Calculated properties

When one H2O molecule in glassy TiSi₂O₆ (at one cell's bottleneck, in a ring of 5 Ti, 7 Si and 12 O atoms, centred 1.82 Å from the nearest atom of the undisturbed glass, closest contact H to O 2.02 Å) is calculated with transition-state theory on r²SCAN+rVV10 (remark: not checked against measurements; a learned potential made the glass; may hold only below about 10^-4 Pa; one of the path's saddles is unconfirmed, so the barrier may be too low; a lower path may be missing; uncertain by an order of magnitude or more; a real film may be far more permeable), the base-10 logarithm of the gas permeability of that cell in mol/(m·s·Pa) at 25 °C in the dilute limit is -13.9.